CaO4Y(010) (Cm), 7.5 Å film / r2SCAN / electron affinity: 5.21 eV
InSe3Y(010) (P2_1/m), 14.5 Å film / HLE16 / electron affinity: 4.65 eV
GaInSeTe (P3m1), two-dimensional structure, 1 layer / TASK (remark: doubtful) / electron affinity: 4.08 eV
AsSbTe3 (Pnma), two-dimensional structure, 3 layers / sX-LDA / electron affinity: 4.37 eV
magnesium sulphate (MgSO4) (I-4), (100) surface, 5.2 Å film / MS-PBEl / electron affinity: 2.00 eV
hafnium germanate (HfGeO4) (I4_1/a), (101) surface, 13.2 Å film / HSE06 / electron affinity: 2.11 eV
BiO6ScSr2(010) (P2_1/c), 8.7 Å film / HSE06 / electron affinity: 4.20 eV
Ga4NP3(11-20) (P3m1), 3.7 Å film / HSE06 / electron affinity: 3.08 eV
francium astatide (FrAt) (Pm-3m), (110) surface, 16.5 Å film / r2SCAN / electron affinity: 1.91 eV
Mg3SSe2(100) (Immm), 3.8 Å film / LDA / electron affinity: 3.75 eV
PbS5Sr4(110) (I4/m), 13.3 Å film / BLYP / electron affinity: 0.96 eV
AlGa3P3Sb(11-20) (R3m), 9.9 Å film / PBEsol / electron affinity: 4.44 eV
Br6CsGeSc(11-20) (P312), 7.0 Å film / HSE06 / electron affinity: 3.05 eV
Cd2SeTe(100) (Pmn2_1), 8.9 Å film / BLYP / electron affinity: 3.91 eV
MgO2Zn(100) (P4/nmm), 6.0 Å film / r²SCAN+rVV10 / electron affinity: 3.60 eV
Cs3Au2Br (P4/mmm), (110) surface, 8.9 Å film / vdW-DF2 / electron affinity: 2.49 eV
SSe3Sn2 (Pmn2_1), two-dimensional structure, 2 layers / PBEsol+D3 (remark: doubtful) / electron affinity: 5.24 eV
Ba2PSbSn(010) (P2_1/m), 6.9 Å film / HSEsol / electron affinity: 2.49 eV
HoOF (R-3m), (10-11) surface, 6.4 Å film / HSE06 / electron affinity: 2.12 eV
Hf2ZrSn2S10 (Cm), sheet, 1 layer / rVV10 / electron affinity: 5.96 eV
Hf2S3Se3Zr (P31m), two-dimensional structure, 3 layers / r2SCAN (remark: doubtful) / electron affinity: 5.19 eV
Pb3CdSnS5 (R3m), (11-20) surface, 8.2 Å film / PBEsol / electron affinity: 3.41 eV
vanadium mononitride (VN) (I4_1md), (110) surface, 5.6 Å film / HISS / electron affinity: 2.48 eV
InRhO3 (Pnma), (100) surface, 10.8 Å film / HSE06 / electron affinity: 4.19 eV
diarsenic trioxide (As2O3) (C2), two-dimensional structure, 4 layers / rev-vdW-DF2 / electron affinity: 2.43 eV
sodium aluminium hydride (NaAlH4) (I4_1/a), (101) surface, 4.5 Å film / r2SCAN / electron affinity: 1.33 eV
Ga6Te5Se, sheet / PBEsol (remark: doubtful) / electron affinity: 3.62 eV
H6Na2Pd(111) (Fm-3m), 16.7 Å film / r2SCAN / electron affinity: 2.55 eV
BaLiP(11-20) (P6_3/mmc), 11.2 Å film / HSEsol / electron affinity: 2.09 eV
zirconium(IV) sulfide (ZrS2) (Fd-3m), (001) surface, 12.9 Å film / r2SCAN / electron affinity: 5.25 eV
Ba2MgO3(001) (C2/c), 12.5 Å film / SG4 / electron affinity: 1.28 eV
Cl6Cs2KRh(110) (Fm-3m), 7.4 Å film / r2SCAN / electron affinity: 3.59 eV